Simulation summary

With DFT-PBEsol, we obtain for the point defect Mg_Mn in NbVMn2 (space group P4/mmm, #123) (25% Mg) an electronic density of states near the Fermi level (within about 0.4 eV) of 0.797 states/eV per atom.
With DFT-HSE06, we obtain for β-Ti3Au an electronic density of states near the Fermi level (within about 0.4 eV) of 0.655 states/eV per atom.
With DFT-PBEsol, we obtain for EuPO4 (space group P21/c, #14) an electronic density of states near the Fermi level (within about 0.4 eV) of 1.164 states/eV per atom, a spin polarization near E_F of 98.85 % and a largest single-site spin moment (m_max) of 6.104 μ_B.
With optPBE-vdW, we obtain for MnIr8 (space group I4/mmm, #139) an electronic density of states near the Fermi level (within about 0.4 eV) of 0.888 states/eV per atom, a spin polarization near E_F of 5.94 % and a largest single-site spin moment (m_max) of 2.036 μ_B.
With DFT-r2SCAN, we obtain for Zr substituting for Ta in D022 TaAl3 (space group I4/mmm) (1 in 9) an electronic density of states near the Fermi level (within about 0.4 eV) of 0.185 states/eV per atom.
With DFT-PBEsol, we obtain for the point defect Ga_Si (3-fold site) in LaPtSi2 (space group C2/c, #15) (1 in 16) an electronic density of states near the Fermi level (within about 0.4 eV) of 0.382 states/eV per atom.
With r²SCAN+D3(BJ), we obtain for La2Zn4GaAl3 (space group P-4m2) an electronic density of states near the Fermi level (within about 0.4 eV) of 0.281 states/eV per atom.
With DFT-HSE06, we obtain for MoNi9Ga2 (space group P4/mmm, #123) an electronic density of states near the Fermi level (within about 0.4 eV) of 0.346 states/eV per atom.
With HISS, we obtain for TiSnTaS6 (space group Cm, #8) an electronic density of states near the Fermi level (within about 0.4 eV) of 0.229 states/eV per atom.
With DFT-HSE06, we obtain for Pt substituting for Ti in Ti3Sn (space group Pm-3m) (1 in 24) an electronic density of states near the Fermi level (within about 0.4 eV) of 0.881 states/eV per atom.
With DFT-HSE06, we obtain for the point defect Ba_Sr in SrPdZnGa (space group R3m, #160) (1 in 8) an electronic density of states near the Fermi level (within about 0.4 eV) of 0.372 states/eV per atom.
Calculations on the point defect Hf_Sc in Sc2SnAs (space group R-3m, #166) (1 in 14) with r²SCAN+SOC yield an electronic density of states near the Fermi level (within about 0.4 eV) of 0.367 states/eV per atom.
With SG4, we obtain for O substituting for N (site 3 of 3) in Ti2Nb2CN3 (space group P4mm) (1 in 12) an electronic density of states near the Fermi level (within about 0.4 eV) of 0.441 states/eV per atom.
With r²SCAN+SOC, we obtain for SrLaCoH6 (space group F-43m) an electronic density of states near the Fermi level (within about 0.4 eV) of 0.100 states/eV per atom and a maximum absolute site-resolved orbital moment m_orb of 0.047 μ_B.
Calculations on the point defect La_Ba (next to 3 Ba, 12 Mg and 1 Sr) in Ba3SrMg8 (space group P3m1, #156) (1 in 9) with vdW-DF yield an electronic density of states near the Fermi level (within about 0.4 eV) of 0.833 states/eV per atom.
With DFT-PBEsol, we obtain for the point defect Ni_Mn in PtMn (space group P4/mmm, #123) (1 in 16) an electronic density of states near the Fermi level (within about 0.4 eV) of 0.699 states/eV per atom, a spin polarization near E_F of 7.25 %, a total spin magnetic moment of the cell of 3.04 μ_B and a largest single-site spin moment (m_max) of 3.508 μ_B.
Calculations on the point defect P_Te in Pt3S4Te2 (space group C2/m, #12) (1 in 6) with rVV10 yield an electronic density of states near the Fermi level (within about 0.4 eV) of 0.271 states/eV per atom.
With optB88-vdW, we obtain for W5Mo3 (space group P4/mmm, #123) an electronic density of states near the Fermi level (within about 0.4 eV) of 0.571 states/eV per atom.
With DFT-r2SCAN, we obtain for the point defect Sc_Ta in TaV2 Laves phase (space group Fd-3m, #227) (1 in 8) an electronic density of states near the Fermi level (within about 0.4 eV) of 1.489 states/eV per atom.
Calculations on the point defect V_C (q = 0) (site 3 of 4) in Hf6NbC4N3 (space group Cm, #8) (42-atom cell) with DFT-r2SCAN yield an electronic density of states near the Fermi level (within about 0.4 eV) of 0.225 states/eV per atom.
Calculations on the point defect Rh_Ga (q = 0) (site 1 of 3) in HfRh4Ga3 (space group P4/mmm, #123) (32-atom cell) with r²SCAN-L yield an electronic density of states near the Fermi level (within about 0.4 eV) of 0.438 states/eV per atom.
Calculations on the point defect Ir_Ti in alpha-Ti (1 in 36) with optPBE-vdW yield an electronic density of states near the Fermi level (within about 0.4 eV) of 1.383 states/eV per atom.
With SCAN+rVV10, we obtain for La4ZrTi3Si4 (space group I-42m) an electronic density of states near the Fermi level (within about 0.4 eV) of 1.110 states/eV per atom and an energy relative to the composition-weighted average of LaZrSi and LaTiSi in their P4/nmm forms of 8.923 meV atom⁻¹.
Calculations on the point defect Mg_Al (q = 0) (site 2 of 3) in Ca2MgAu3Al4 (space group P-4m2, #115) (30-atom cell) with DFT-r2SCAN yield an electronic density of states near the Fermi level (within about 0.4 eV) of 0.466 states/eV per atom.
With BLYP, we obtain for Hf5ZrCu10 (space group I4mm, #107) an electronic density of states near the Fermi level (within about 0.4 eV) of 0.586 states/eV per atom.
With SOGGA, we obtain for the point defect Pd_Ge (q = 0) in Ca3PdIn3Ge2 (space group P31m, #157) (27-atom cell) an electronic density of states near the Fermi level (within about 0.4 eV) of 0.373 states/eV per atom.
With DFT-PBEsol, we obtain for the point defect Si_Ge in Ru4Zn2GaGe (space group P4/mmm, #123) (1 in 4) an electronic density of states near the Fermi level (within about 0.4 eV) of 0.976 states/eV per atom.
With DFT-PBEsol, we obtain for a neutral Sc vacancy (next to 6 Cu, 2 Mg and 6 Sc) in MgSc6Cu5 (space group Cmmm) (36-atom cell) an electronic density of states near the Fermi level (within about 0.4 eV) of 0.869 states/eV per atom.
Calculations on the point defect F_i (q = 0) in CuCo2O4 (space group Fd-3m, #227) (28-atom cell) with DFT-PBEsol yield an electronic density of states near the Fermi level (within about 0.4 eV) of 0.790 states/eV per atom, a spin polarization near E_F of -21.28 %, a total spin magnetic moment of the cell of 2.74 μ_B and a largest single-site spin moment (m_max) of 0.267 μ_B.
With DFT-PBEsol, we obtain for the point defect V_Sc (q = 0) in ScZnGaAl (space group Pmmm, #47) (32-atom cell) an electronic density of states near the Fermi level (within about 0.4 eV) of 0.384 states/eV per atom.
Calculations on the point defect N_O (4-fold site) in Y6BiO12 (space group R-3, #148) (8.33% N) with DFT-r2SCAN yield an electronic density of states near the Fermi level (within about 0.4 eV) of 0.012 states/eV per atom.
With DFT (LDA), we obtain for the point defect H_i (q = 0) in YAlSn2 (space group P4/mmm, #123) (32-atom cell) an electronic density of states near the Fermi level (within about 0.4 eV) of 0.419 states/eV per atom.